Simulation summary

When GeSb2Se2Te2 (space group Imm2) is calculated with MACE-MPA-0 (machine-learned potential), the wavenumber of the lowest-lying optical phonon at the Brillouin zone centre (negative if imaginary) is -105.0 cm⁻¹.

We ran DFT (LDA) on MgMnO₂ (space group P3m1) and found that its atomic volume is 12.3 Å³/atom.

We ran DFT-PBEsol on rock-salt vanadium monocarbide (space group Fm-3m) and found that its bulk elastic modulus is 330 GPa.

When YSc3P4 (space group R-3m) is calculated with PET-OMAD-S (machine-learned potential), the atomic volume is 19.0 Å³/atom.

When CdHgS2 (space group Pmm2) (-2% biaxial strain in the (100) plane) is calculated with PET-OMat-S (machine-learned potential), the strain energy is 5.432 meV per atom and the average in-plane stress (σxx + σyy)/2 (tensile > 0) is -1.653 GPa.

We ran DFT-PBEsol on Ti₂Fe₃Ga (space group P6₃/mmc) and found that its average DOS within approximately ±0.4 eV of the Fermi level is 0.754 states/eV per atom, its near-EF spin polarization is 8.70 % and its largest on-site spin moment is 1.574 μB.

When Pd₂Mn₃O₈ (space group R-3m) is calculated with DFT (r2SCAN), the magnetic moment per atom is 0.00 μB per atom.

We ran SCAN on L12 LaPd3 (space group Pm-3m) and found that its mean magnitude of the group velocity on the Fermi surface is 7.915 10⁵ m/s.

When Ca₃ZnO₄ (space group Pm-3m) is calculated with MACE-MPA-0 (machine-learned potential) (remark: without LO-TO splitting), the highest phonon wavenumber at q = 0 (without LO–TO splitting) is 398 cm⁻¹.

We ran PBE0@PBE on WMo₃S₆Se₂ (space group Pm) and found that its calculated smallest direct gap is 2.577 eV.

When K5CuSb2 (space group R-3m) (-1.2% biaxial strain in the (0001) plane) is calculated with vdW-DF-cx, the calculated energy gap is 1.05 eV.

We ran DFT-PBEsol on TiZrMoSi6 (space group P2) and found that its atomic volume is 14.4 Å³/atom.